HSE06 gives cubic Sr6SnPbO2 (Fm-3m, No. 225) (remark: doubtful: it includes the strain energy of another functional's geometry) a ΔH_mix relative to Sr3PbO (Pm-3m) and Sr3SnO (Pm-3m) of 0.163 meV/atom.